compound & case & method & remark & quadrupole coupling C_Q of ²H [MHz] & field-gradient asymmetry η \\
\hline
amorphous InGaZnO4 & H atom (neighbours Zn at 1.78 Å (which has 3 O), In at 1.83 Å (4 O), In at 2.32 Å (5 O); nearest O at 2.67 and 2.67 Å) at an O vacancy holding two H (charge +2; as one H on metal and a hydroxyl; the missing O was bonded to 3 In and 1 Zn; nearest metals In at 1.8 Å, Zn at 2.0 Å, In at 2.4 Å, In at 2.6 Å and Ga at 3.5 Å) & HSE06 on r²SCAN geometries & such values missed their lab check, which had only other elements; a learned potential made the glass; includes a lasting rearrangement of the glass & 0.048 & 0.80 \\